First-principles data

ordered SrPt3Sn0.5Si0.5 (space group C2/m, no. 12) by r²SCAN => unscreened plasma energy of free electrons 3.45 eV, least unscreened plasma energy over polarisations 3.01 eV, lowest plasmon 11.77 eV, plasmonic quality −ε1/ε2 at 633 nm 0.05, sunlight absorbed by an opaque piece 44 %, daylight through a 10 nm film 25 %
Ti-Fe-Al compound Ti6Fe7Al16 (space group Fm-3m, no. 225) by r²SCAN => bulk modulus 122 GPa
ordered K0.5Li0.5SnCl3 (space group P1, no. 1) by r²SCAN+rVV10 => electrons per atom (filled shells, K 3p) 6.0, band centre from the valence band top (filled shells, K 3p) -12.32 eV, electrons per atom (filled shells, Sn 5s) 1.8, band centre from the valence band top (filled shells, Sn 5s) -4.36 eV, electrons per atom (filled shells, Sn 5p) 1.4, electrons per atom (filled shells, Cl 3p) 5.5
Ni3RuSi4 (nickel ruthenium silicide) (space group Pm, no. 6) by r²SCAN => mean Bader charge (Ni) -0.42 e, mean Bader charge (Ru) -0.86 e, mean Bader charge (Si) 0.53 e